Computed values

PBEsol predicts that monoclinic cobalt vanadium oxide (Co2V2O7) (No. 12) has a softest optical mode frequency at q = 0 (negative if unstable) of 72.18 cm-1. PBEsol predicts that orthorhombic Ni-Au-Ga compound Ni2AuGa (No. 51) has a softest optical mode frequency at q = 0 (negative if unstable) of 71.60 cm-1. PET-OMAD-S (machine-learned potential) gives MgCu2SiS4 (I-42m) a softest optical mode frequency at q = 0 (negative if unstable) of 84.88 cm-1. r²SCAN predicts that orthorhombic titanium zinc silicide (Ti2Zn5Si) (No. 55) has a softest optical mode frequency at q = 0 (negative if unstable) of 85.89 cm-1.